Within PBEsol, Cd incorporated on the Ta sublattice in monoclinic LaO₄Ta (substitution level 1/4) is found to have a calculated largest energy gap near the Fermi level of 3.269 eV and a calculated HOMO-LUMO gap of 0.000 eV.
CdIn₂O₄ (I4₁/amd, no. 141) was studied in r²SCAN0, where its calculated largest energy gap near the Fermi level equals 3.697 eV and its calculated HOMO-LUMO gap equals 3.697 eV.